{"compound": "VPtS4", "space_group": "P2/m", "system": "at 6 GPa", "method": "SCAN", "magnetic moment per atom [μB/atom]": 0.20}
{"compound": "Cs3ErBr6", "space_group": "Fm-3m", "method": "DFT (PBEsol)", "magnetic moment per atom [μB/atom]": 0.30}
{"compound": "rutile VO2", "system": "+3% uniaxial strain along [100]", "method": "LAK", "magnetic moment per atom [μB/atom]": 0.33}
{"compound": "PdNi7", "space_group": "P2/m", "system": "+3% biaxial strain in the (001) plane", "method": "DFT-LDA", "magnetic moment per atom [μB/atom]": 0.59}
{"compound": "La2RuCuSb4", "space_group": "P-4m2", "system": "+0.5% biaxial strain in the (100) plane", "method": "DFT (PBE)", "magnetic moment per atom [μB/atom]": 0.04}
{"compound": "FeP", "space_group": "Pnma", "system": "on the lattice of FeAs", "method": "DFT-LDA", "magnetic moment per atom [μB/atom]": 0.00}
{"compound": "BaGdCl5", "space_group": "C2/c", "method": "PBE+U", "magnetic moment per atom [μB/atom]": 1.00}
{"compound": "Rb3Co2Ta3O12", "space_group": "P-62m", "method": "PBE+U", "magnetic moment per atom [μB/atom]": 0.00}
{"compound": "HfTi2VS8", "space_group": "P2", "method": "DFT (PBE)", "magnetic moment per atom [μB/atom]": 0.08}
{"compound": "Na4RuIrO6", "space_group": "C2", "method": "LAK", "magnetic moment per atom [μB/atom]": 0.25}
{"compound": "Co5Pt2Cu", "space_group": "P3m1", "method": "DFT-LDA", "magnetic moment per atom [μB/atom]": 1.07}
{"compound": "CdZnMn4O8", "space_group": "F222", "system": "+3% biaxial strain in the (001) plane", "method": "RPBE", "magnetic moment per atom [μB/atom]": 0.00}